Simulation summary

- PbMgSSe (P-6m2): r2SCAN+rVV10 mh* (harmonic average over directions) 0.343 mₑ
- SrSWO6 (P3): HSE06 (remark: doubtful) mh* (harmonic average over directions) 4.486 mₑ
- ordered Zn0.5Cd1.5As2O7 (C2): GGA-PBEsol mh* (harmonic average over directions) 1.698 mₑ, polycrystalline shear modulus in the Voigt-Reuss-Hill approximation 31.11 GPa, polycrystalline Young's modulus (Hill) 84.65 GPa, highest Gamma-point phonon wavenumber of the calculated cell 904.8 1/cm, Hill-averaged Poisson ratio 0.361, polycrystalline longitudinal sound velocity 5.184 km s⁻¹
- Al3BN2P2 (P-4m2): WC (remark: doubtful: the gap is so narrow that the bands may be inverted) mh* (harmonic average over directions) 0.427 mₑ
- In3Cd3P3SeS2 (Cm): GGA-PBEsol mh* (harmonic average over directions) 0.142 mₑ, polycrystalline shear modulus in the Voigt-Reuss-Hill approximation 24.49 GPa, polycrystalline Young's modulus (Hill) 64.94 GPa, highest Gamma-point phonon wavenumber of the calculated cell 344.0 1/cm, E_mix (ref. CdInPS and CdInPSe, both R3m) -0.143 meV/atom, Hill-averaged Poisson ratio 0.326
- CuFr5O2Se (P4/mmm): GGA-PBEsol (remark: doubtful) mh* (harmonic average over directions) 1.929 mₑ
- magnesium lanthanum hafnium oxide (MgLa2HfO6) (R-3): LDA+U mh* (harmonic average over directions) 1.041 mₑ
- K2ThSnSe2S2 (P2/m): GGA-PBEsol (remark: doubtful) mh* (harmonic average over directions) 0.477 mₑ